crystal  symmetry  system  observed  functional  remark  result
CoFe7  R-3m  -  -  r²SCAN  -  formation energy -0.1 eV/atom
Co4As3PSeS3  R3  -  -  PET-OMat-S (machine-learned potential)  -  shear modulus (Hill average) 97.34 GPa; Young's modulus (Hill average) 234.5 GPa; elastic constant C11 257.3 GPa; elastic constant C12 64.50 GPa; elastic constant C13 77.78 GPa; elastic constant C33 236.6 GPa
BaThRbCsS4  P2/m  -  -  r²SCAN  -  volume 33 Å³/atom
ZrHfBa2O6  Fm-3m  -3% (001) biaxial strain, out-of-plane dimension fixed  -  GGA-PBEsol  -  energy relative to the unstrained cell 39.01 meV/atom; mean in-plane stress, positive in tension -15.29 GPa
Sc2C  P-3m1  (0001) biaxial strain, ε = -0.5%  -  PET-OMat-S (machine-learned potential)  -  volume 18 Å³/atom
SnAg4  C2/m  -  -  r²SCAN  -  volume 18 Å³/atom
ordered Ba0.5Sr1.5Zn  P4mm  +2% axial strain along [001] at fixed cross-section  -  r²SCAN  without LO-TO splitting  highest zone-center phonon 110 cm-1
Fe2BaSbAs  I4mm  -  -  PET-OMat-S (machine-learned potential)  -  shear modulus (Hill average) 23.58 GPa; Young's modulus (Hill average) 61.54 GPa; elastic constant C11 87.62 GPa; elastic constant C12 23.71 GPa; elastic constant C13 47.08 GPa; elastic constant C33 62.52 GPa
Ta2BaO6  P-31m  -  -  HSE12s  without LO-TO splitting  highest zone-center phonon 806 cm-1
Sn3Pb2HgTe6  C2/m  -  -  HSE  -  density of states within about 0.4 eV of the Fermi level 0.231 states/eV per atom
AlNaCs2Br5F  I4mm  -  -  GGA-PBEsol  -  electron effective mass 0.35 m_e
CaSr2BaTe4  P2/m  (100) biaxial strain, ε = +1%  -  GGA-PBEsol  -  static dielectric constant 13
ZrTiSi  I4/mmm  -  -  LDA  doubtful: it includes the strain energy of another functional's geometry  formation energy -0.8 eV/atom
S  Cmcm  pressure: 6 GPa  S (phase not stated) at ambient pressure: density 2.1 g/cm³ (293 K, higher of two allotrope values)  HSE06+D3  -  lattice constant a 8.848 Å; lattice constant b 4.747 Å; lattice constant c 3.697 Å; density 2.743 g/cm³; mean distance to the nearest neighbour 1.851 Å; shortest distance from S to its first shell of neighbours 1.851 Å
Hf2Ti2CN3  Imm2  -  -  LDA  -  density of states within about 0.2 eV of the Fermi level 0.329 states/eV per atom
Sn2YMg  P4/mmm  -  -  HISS  -  volume 24 Å³/atom